DFT-r2SCAN run on Li₂ScGaSe₄ [I-4, no. 82] finished: m_e* = 0.74 m_0
vdW-DF2 run on BaSrSn [F-43m, no. 216] (remark: doubtful) finished: m_e* = 1.25 m_0
AM05 run on CsB2NbO6 [R-3m] (remark: doubtful) finished: m_e* = 1.06 m_0
DFT (LDA) run on Al₂CO [P-4m2, no. 115] finished: m_e* = 0.27 m_0
DFT-HSE06 run on NaCuHgSiSSe₃ [P1, no. 1] finished: m_e* = 0.17 m_0
r2SCAN+SOC run on LaAgSeTe [R-3m, no. 166] finished: m_e* = 0.68 m_0
DFT-r2SCAN run on NaMgIrH6 [F-43m] finished: m_e* = 0.49 m_0
DFT (LDA) run on Na₂HgTe₂ [I4/mmm, no. 139] finished: m_e* = 0.23 m_0
HLE16 run on In₃Al₄P₆As [R3m, no. 160] finished: m_e* = 0.18 m_0
r2SCAN+rVV10 run on Rb2Mg2SbBi [P4mm] finished: m_e* = 0.12 m_0
LMBJ run on ordered Y₂In₀.₅Ga₀.₅N₃ [P2/m, no. 10] (remark: doubtful) finished: m_e* = 0.47 m_0
DFT-r2SCAN run on ordered MgS₀.₈Se₀.₂ [I4/mmm, no. 139] (remark: doubtful) finished: m_e* = 0.35 m_0
MN15-L run on RbAgTe [P-6m2, no. 187] finished: m_e* = 0.09 m_0
WC run on KLiSe [Pnma, no. 62] finished: m_e* = 0.26 m_0
DFT-r2SCAN run on CaSb₂S₃O [Cm, no. 8] finished: m_e* = 0.49 m_0
GLLB-SC run on MgGa₂PbN₄ [I-42m, no. 121] finished: m_e* = 0.15 m_0
DFT-r2SCAN run on K4HCl2Br [P2/m] (remark: doubtful) finished: m_e* = 0.89 m_0
DFT (LDA) run on Mg₂ZnAsClI₂ [Pm, no. 6] finished: m_e* = 0.21 m_0
DFT-PBEsol run on In2GaAl3Sb6 [C222] (remark: doubtful) finished: m_e* = 0.04 m_0
vdW-DF3-opt1 run on LaHBrI [P6₃mc, no. 186] finished: m_e* = 0.93 m_0
DFT-r2SCAN run on ordered InTa₀.₅Nb₀.₅O₄ [P2, no. 3] finished: m_e* = 1.26 m_0
DFT-PBEsol run on In₅AlP₆ [P3m1, no. 156] finished: m_e* = 0.08 m_0
DFT-r2SCAN run on InGa5P4As2 [P1] finished: m_e* = 0.11 m_0
DFT-r2SCAN run on Mg2In2Br5Cl [I4/mmm] finished: m_e* = 0.36 m_0
DFT-PBEsol run on Cd4HgS5 [I-4m2] finished: m_e* = 0.08 m_0
PBEsol+SOC run on K₂AuH₅ [I4mm, no. 107] finished: m_e* = 0.76 m_0
optB86b-vdW run on Rb₂TeBr₄I₂ [C2/m, no. 12] finished: m_e* = 0.46 m_0
DFT-r2SCAN run on Ba₂SrSnSe₃S [Pm, no. 6] (remark: doubtful) finished: m_e* = 0.46 m_0
rVV10 run on LaH2Br [R-3m] finished: m_e* = 2.80 m_0
DFT-r2SCAN run on Rb₂Li₂SnO₄ [C2/m, no. 12] finished: m_e* = 0.41 m_0
DFT-PBEsol run on Pb₂Sn₂ZnTe₅ [P3m1, no. 156] (remark: doubtful) finished: m_e* = 0.21 m_0
DFT-PBEsol run on AuAlS2 [R-3m] finished: m_e* = 0.30 m_0